BaMg₂Ag₄Ge₂ in No. 123 was studied in DFT-r2SCAN, where its bulk resistivity at room temperature equals 17.0 μΩ-cm.